formula, space group, system, theory, remark, result
zinc blende boron nitride, -, S_N defect, r2SCAN with HSE06 band edges, a further charge may be stable; this method missed its lab check, highest stable defect charge state 1 e; q_min (lowest stable charge state) 0.00 e
"Cu2O(100) with bridging OH at an areal density of 5.6/nm², standing in for copper's native oxide", -, "reaction Hf(NMe2)4 → Hf(NMe2)3* + NMe2* (Hf(NMe2)4 = tetrakis(dimethylamido)hafnium) at a full inhibitor layer of butylphosphonic acid (bound by BuPO3H2 + OH* → PC4H10O3* + H2O; 5.6 per nm²), less one molecule per cell,, at a gas pressure of 10 Pa, in a 1.43 nm² simulation cell", transition-state theory on r2SCAN+rVV10, "not checked against measurements; from a constrained structure, not a true saddle; the reference layer relaxed to a lower form; with estimated vibrations", "log10(ν / s⁻¹) of the reaction out of the adsorbed state at 250 °C 9.9; lg(k/s⁻¹) for the reaction starting from the adsorbed state, 250 °C -60.4"
Re3N, "P-6m2, hexagonal", r²SCAN geometry, LAK + Boltzmann transport with a constant relaxation time, the same calculation in r2SCAN missed its lab check on Hall coefficients for a constant mean free path, "low-field ordinary Hall constant at 295 K for a field applied along the a direction (positive if hole-like) -0.095 ×10⁻¹⁰ m³/C; 295 K low-field ordinary Hall coefficient (B along c, electrons negative, holes positive) -1.88 ×10⁻¹⁰ m³/C; low-field ordinary Hall constant at 295 K, averaged over field directions (positive if hole-like) -0.689 ×10⁻¹⁰ m³/C"
decomposition of adsorbed SiHF to adsorbed SiF and adsorbed H on the silicon-terminated (10-11) face of hexagonal MoSi2, -, -, rev-vdW-DF2, this method missed its lab check; an earlier saddle may be higher; no saddle was found on the path, energy barrier of the proposed pathway from the adsorbed reactant 0.09 eV
interstitial H in amorphous In-Ga-Zn oxide (In:Ga:Zn = 2:2:1), -, 168-atom sample no. 5, r2SCAN + transition-state theory, "a learned potential made the glass; the activation energy is too high, to judge by measurements", "log10 D (cm²/s) at 100 °C, q = +1 -15.9; log10 D (cm²/s) at 200 °C, q = +1 -12.8; log10 D (cm²/s) at 300 °C, q = +1 -10.8; log10 D (cm²/s) at 400 °C, q = +1 -9.5"
gaseous BaI, -, name: barium monoiodide, PBE0-D3(BJ)//ωB97X-D3(BJ), not checked against measurements; the neutral has a lower form, vertical ionization energy 4.96 eV; adiabatic electron affinity 1.04 eV
hcp Ru(0001) / Al3-terminated C15 Al2La(111) junction, -, "lower crystal first, 13:3 ratio of surface cells, max. strain 1.1%, 16° between close-packed directions of adjacent crystals", r2SCAN + Landauer transport, this method missed its lab check on sharp joins of pure metals; an idealized interface, specific resistance 2.97 fΩ m²; R̄ (incident from bottom Ru) 86.2 %; mean backscattering probability for electrons from the upper Al2La 50.5 %; ballistic Landauer conductance per unit area 0.2301 ×10¹⁵ S/m²
H-occupied O vacancy in amorphous In-Zn oxide with In:Zn = 2:1, -, "H bound to a pair of In atoms at distances of 1.80 and 1.87 Å, q = +1, no O closer to H than the one at 2.81 Å", DFT (r2SCAN), a learned potential made the glass; this method's wavenumbers just missed their lab check, highest harmonic vibrational frequency of H 1813 1/cm; H Bader charge -0.44 e
O vacancy near the amorphous ZrO2/amorphous SiO2 interface, -, "5.6 Å deep in the a-ZrO2 layer measured from interface 1, bonded to 3 Zr", DFT (r2SCAN), one site in one model; the glass itself may hold the carrier; a lower structure may be missing; the same calculation in HSE06 missed its lab check, (+2/+1) charge transition level above the VBM of amorphous ZrO2 3.25 eV
half-Heusler MgAuSn, F-43m, r2SCAN structure, r2SCAN with spin–orbit coupling, -, areal ballistic conductance for transport normal to the (001) plane 0.582 ×10¹⁵ S/m²; areal ballistic conductance for transport normal to the (110) plane 0.584 ×10¹⁵ S/m²; areal ballistic conductance for transport normal to the (111) plane 0.611 ×10¹⁵ S/m²
the gas-phase dissociation HfCp2H → HfCp2 + H, -, -, PBE0-D3(BJ)//ωB97X-D3(BJ), not checked against measurements; a ground state's spin is unsure, BDE at 0 K 3.23 eV
amorphous indium gallium zinc oxide with an atomic ratio of In:Ga:Zn = 3:2:1, -, "O atom (neighbours In at 2.07 Å (which has 4 O), In at 2.26 Å (6 O), In at 2.30 Å (5 O), In at 2.33 Å (5 O); 2.94 Å from the defect) at an O vacancy (charge +1; the missing O was bonded to 3 In; nearest metals In at 2.1 Å, In at 2.4 Å, In at 3.2 Å, In at 3.3 Å and Ga at 3.5 Å)", HSE06 on r2SCAN geometries, a learned potential made the glass; it may ionize in a larger cell; this form is never the stable one in HSE06, local s spin magnetization inside the PAW sphere 0.012 electrons; atomic p spin population (PAW sphere) 0.011 electrons